With r²SCAN, we obtain for TlGa3Al2As6 (space group P3m1) (remark: doubtful: the gap is so narrow that the bands may be inverted) an electron effective mass of 0.04 m_e.

Calculations on Hf2SnSb3 (space group P-4m2) (+2.25% biaxial strain in the (100) plane) with N12 yield a density of states within about 0.2 eV of the Fermi level of 0.353 states/eV per atom, an energy relative to the unstrained cell of 11.39 meV/atom and a mean in-plane stress, positive in tension of 3.484 GPa.

Calculations on ordered K0.5Li0.5TaO3 (space group Pmm2) with GGA-PBEsol yield a volume of 13 Å³/atom.

Calculations on Ca2SrP2 (space group P-3m1) with DFT-LDA yield a volume of 27 Å³/atom.

Calculations on CaCoAgGe2 (space group F222) with HSE yield a magnetic moment of 0.4 μB/atom.

Calculations on CsKRb2Br4F4 (space group Amm2) with HSE yield a theoretical band gap of 3.5 eV.

Calculations on ordered Mg0.5Cd0.5O (space group R3m) with r²SCAN yield an electron effective mass of 0.24 m_e.

With SevenNet-l3i5 (machine-learned potential), we obtain for B4N2PAs (space group R3m) (remark: doubtful: it relaxed to a cell whose proportions differ from the given one's by over 8%) a shear modulus (Hill average) of 96.90 GPa, a Young's modulus (Hill average) of 249.9 GPa, an elastic constant C11 of 259.6 GPa, an elastic constant C12 of 148.1 GPa, an elastic constant C13 of 118.5 GPa and an elastic constant C33 of 560.4 GPa.